{"formula": "GaBN₂", "sg": "P4̄m2", "xc": "PBEsol+D3", "remark": "doubtful: the cell and its end members may not have kept one structure", "E_mix (ref. GaN and BN, both F4̄3m) [meV per atom]": 352.9}
{"formula": "Ru3PtGeSi3", "sg": "P4mm", "xc": "GGA-PBEsol", "remark": "without LO-TO splitting", "highest Γ-point phonon frequency [1/cm]": 428}
{"formula": "RbLi₂InCl₆", "sg": "R3̄", "case": "neutral native In interstitial, supercell of 30 atoms", "xc": "HSE06", "maximum host-atom displacement Δr_max [Å]": 0.422}
{"formula": "MgSnN2", "sg": "Pna21", "case": "(100) surface, 14.8 Å film", "xc": "MS2", "electron affinity (EA) [eV]": 4.33}